DFT results

Calculations on ZrSi2O6 in C222 (at 3 GPa) with PBEsol (remark: doubtful) yield a m_h* (harmonic average over directions) of 1.877 m₀.

With PBE, we obtain for La1 Nb2 O8 Y1 in C2 (remark: doubtful) a m_h* (harmonic average over directions) of 1.808 m₀.

With mBJ, we obtain for Pb1 S1 in P63/mmc a m_h* (harmonic average over directions) of 0.365 m₀. In the lab, Pb1 S1 (halite, Fm-3m) shows a hole mass of 0.1 m_e (density-of-states).

With LDA, we obtain for Mg2 O6 Si1 Sn1 in R3 ([0001] axis strained uniaxially by +1.5%) a m_h* (harmonic average over directions) of 2.124 m₀.